First-principles data

Compound	Space group	Theory	Remark	Result
InP (indium(III) phosphide)	P42/mnm	PET-OMat-S (machine-learned potential)	-	min. optical phonon freq. at Γ (imag. as negative) 27.39 cm^-1
AuPtIrZr	Pmmm	HSE06	without LO-TO splitting	ω_max(Γ) 186 cm^-1